Computed values

compound & space group & system & theory & remark & threshold defect concentration (lowering the lattice thermal conductivity at 300 K by 10%) [cm⁻³] & threshold defect concentration (lowering the lattice thermal conductivity at 300 K by 50%) [cm⁻³] \\
\hline
monoclinic hafnium oxide & P2$_{1}$/c, No. 14 & Cu$_\text{Hf}$ center, charge -2, 1 unpaired electron, Cu relaxed off the site, no free-carrier scattering, averaged over directions & HSE06 (partly with r2SCAN force constants) + T-matrix and Boltzmann transport & the same calculation in r2SCAN missed its lab check on dopants that give free carriers; the defect's scattering is probably a little low; leaves out scattering by the defect's spin or reorientation; the host's anharmonic force constants fit less well than usual & 4e+19 & 6e+20 \\
aluminum antimonide & F$\bar{4}$3m, No. 216 & N$_\text{Sb}$ center, charge -1, 1 unpaired electron, no free-carrier scattering & PBEsol (partly with r2SCAN force constants) + T-matrix and Boltzmann transport & the same calculation in r2SCAN missed its lab check on dopants that give free carriers; the defect's scattering is probably a little low; leaves out scattering by the defect's spin or reorientation & 5.8e+18 & 8.2e+19 \\
wurtzite GaN & P63mc & interstitial Si, charge +2, no free-carrier scattering, averaged over directions & r2SCAN + T-matrix and Boltzmann transport & this method missed its lab check on dopants that give free carriers; the defect's scattering is probably a little low; its structure depends on the supercell's size & 4.2e+18 & 6.3e+19 \\
ZnInGaO4 & R3m & Ce on Ga's site, ordered model, charge +1, no free-carrier scattering, averaged over directions & r2SCAN + T-matrix and Boltzmann transport & this method missed its lab check on dopants that give free carriers; the defect's scattering is probably a little low; the real, disordered material conducts heat much less well & 3e+19 & 7.6e+20 \\